{"compound": "α-cristobalite SiO2(101) with 4.9 single silanols per nm²", "system": "reaction O-VCl3* + NH3 → O-VCl2(NH2)* + HCl (co-reactant's ligand exchange; following O-H* + VCl4 → O-VCl3* + HCl; the grafted V is bonded to one O and one OH of the surface), 1.63 nm² cell", "method": "HSE06-D3(BJ)//r2SCAN+rVV10 with a ωB97M-V cluster correction", "remark": "r2SCAN+rVV10 missed its lab check on barriers; a lower path may exist", "activation energy from the adsorbed state [eV]": 1.85, "E_TS − E(separated reactants) [eV]": 0.53, "reverse activation energy from the adsorbed products [eV]": 0.26, "overall kinetic barrier for reaction and desorption (largest cumulative climb between any state and a later one) [eV]": 1.85}
{"compound": "clean GaAs(110)", "system": "reaction Si2H6(g) → SiH3* + SiH3* (dissociative adsorption; SiH3 goes to the Ga atom and SiH3 to the As atom) at two top atoms that face each other across a trough (bare Ga and bare As), 1.35 nm² cell", "method": "HSE06-D3(BJ)//r2SCAN+rVV10", "remark": "r2SCAN+rVV10 missed its lab check on barriers", "activation energy from the adsorbed state [eV]": 1.54, "E_TS − E(separated reactants) [eV]": 0.71, "reverse barrier [eV]": 1.35, "overall activation energy, largest rise from any state to a later one [eV]": 1.54}
{"compound": "hydroxylated wurtzite ZnO(0001), OH_br density = 5.6 nm⁻² (br = bridging)", "system": "reaction O-H* + Zn(iPr)2 → O-Zn(iPr)* + C3H8 (first ligand exchange), A = 1.08 nm² per surface cell", "method": "HSE06-D3(BJ)//r2SCAN+rVV10", "remark": "r2SCAN+rVV10 missed its lab check on barriers; a barrierless path may exist; a lower path may exist; the polar slab has an unscreened field", "activation energy from the adsorbed state [eV]": 0.57, "E_TS − E(separated reactants) [eV]": -0.82, "reverse activation energy from the adsorbed products [eV]": 1.35, "overall kinetic barrier for reaction and desorption (largest cumulative climb between any state and a later one) [eV]": 0.57}
{"compound": "a-HfO2 (6.7 OH/nm²)", "system": "reaction O-Zr(C5H5)(NMe2)2* + H2O → O-Zr(C5H5)(NMe2)(OH)* + HNMe2 (co-reactant's ligand exchange; following O-H* + ZrCp(NMe2)3 → O-Zr(C5H5)(NMe2)2* + HNMe2; the grafted Zr is bonded to one O and one OH of the surface), in-plane supercell area of 1.19 nm²", "method": "HSE06-D3(BJ)//r2SCAN+rVV10", "remark": "r2SCAN+rVV10 missed its lab check on barriers; one patch of a glass that a learned potential made", "activation energy from the adsorbed state [eV]": 0.60, "barrier height measured from the separated reactants [eV]": -0.20, "backward barrier from an intermediate [eV]": 0.81, "overall kinetic barrier (largest E_later − E_earlier over all pairs of states, counting desorption) [eV]": 0.61}
{"compound": "(100)-oriented silicon (2×1 surface, 1 NH2 + 1 H on each dimer, all NH2 on one side of the dimer row)", "system": "etch step (*Si)2(*SiH)Si(NH2) + HF(g) + H2O(g) → (*Si)2SiF(NH2) + *SiH2 + H2O(g) (HF breaking the Si-Si dimer bond, with H2O as the proton's relay), simulation cell of 1.18 nm²", "method": "r2SCAN+rVV10", "remark": "this method missed its lab check on barriers", "activation energy from the adsorbed state [eV]": 2.05}
{"compound": "Si2N2O glass", "system": "reaction Si-N + H2S → Si-SH + H-N of one molecule with one Si-N bond, for the bond with the lowest-lying transition state identified", "method": "r2SCAN on r2SCAN+rVV10 geometries", "remark": "barely checked against measurements; a learned potential made the glass; probably about 0.2 eV too low, to judge by coupled cluster on molecules; the attacked bond doesn't fully break", "reaction barrier measured from the molecule's most stable state beside the bond [eV]": 0.87}
{"compound": "six-coordinate site of α-AlF3(01-12)", "system": "ligand transfer F* + Sn(acac)2 → acac* + SnF(acac), which hands acac to a top Al atom (originally bonded to 6 F), surface area of 1.92 nm² per cell", "method": "ωB97M-V//r2SCAN+rVV10", "remark": "r2SCAN+rVV10 missed its lab check on barriers; a lower path may exist; the saddle may be that of another motion", "ΔE‡ from an intermediate [eV]": 1.31, "E_TS − E_separated reactants [eV]": -1.25, "reverse activation energy from the adsorbed products [eV]": 2.54}
{"compound": "otherwise adsorbate-free GaP(110)", "system": "reaction SH* → S* + H* (decomposition of an adsorbed fragment; the group's H moves to a surface P atom that is three or more bonds from its site, and its S atom bonds to a surface Ga atom that is two bonds from its site) at two bonded surface atoms (Ga-SH and P-H), in-plane supercell area of 1.25 nm²", "method": "RPBE//r2SCAN+rVV10", "remark": "r2SCAN+rVV10 missed its lab check on barriers", "forward barrier relative to the initial state of the path [eV]": 0.75, "backward barrier from an intermediate [eV]": 0.02}